Computed values

At the DFT-PBE level, SrZnB<sub>2</sub>O<sub>5</sub> (#46) shows a net magnetic moment μ of 0.0 μ_B/atom. At the DFT-r2SCAN level, RhPtGa<sub>2</sub> (#4) shows a net magnetic moment μ of 0.0 μ_B/atom. At the DFT-r2SCAN level, CuBC<sub>4</sub>N<sub>4</sub> (copper(I) tetracyanoborate) (#215) shows a net magnetic moment μ of 0.0 μ_B/atom. At the r2SCAN+rVV10 level, EuCuTeF (#129) (remark: the magnetic order is undecided) shows a net magnetic moment μ of 1.8 μ_B/atom. According to DFT-r2SCAN, Tl<sub>2</sub>La<sub>2</sub>Ti<sub>3</sub>O<sub>10</sub> (#139) has a net magnetic moment μ of 0.0 μ_B/atom. At the DFT-r2SCAN level, IrSi3BAs4 (P1) shows a net magnetic moment μ of 0.0 μ_B/atom. At the DFT-r2SCAN level, Ca<sub>2</sub>(CN<sub>2</sub>)Cl<sub>2</sub> (#12) shows a net magnetic moment μ of 0.0 μ_B/atom. At the DFT-r2SCAN level, Be2TiO4 (R-3) shows a net magnetic moment μ of 0.0 μ_B/atom. According to r2SCAN+U+rVV10, Mn<sub>4</sub>Ti<sub>7</sub>O<sub>16</sub> (#2) has a net magnetic moment μ of 0.0 μ_B/atom. At the DFT-r2SCAN level, VPdAs (#129) shows a net magnetic moment μ of 0.7 μ_B/atom. According to DFT-PBE, EuRe<sub>2</sub>Ru<sub>2</sub>B<sub>4</sub> (#81) has a net magnetic moment μ of 0.0 μ_B/atom. At the DFT-r2SCAN level, NbTcO<sub>4</sub> (#12) shows a net magnetic moment μ of 0.0 μ_B/atom. According to r2SCAN+rVV10, Ca<sub>3</sub>Mn<sub>2</sub>Ag<sub>2</sub>Bi<sub>4</sub> (#5) has a net magnetic moment μ of 0.0 μ_B/atom. At the DFT-r2SCAN level, PbTaS<sub>2</sub> (#194) shows a net magnetic moment μ of 0.0 μ_B/atom. At the DFT-r2SCAN level, Na<sub>2</sub>PbI<sub>4</sub> (#139) shows a net magnetic moment μ of 0.0 μ_B/atom. According to DFT-r2SCAN, Cs<sub>2</sub>NaInF<sub>6</sub> (#225) has a net magnetic moment μ of 0.0 μ_B/atom.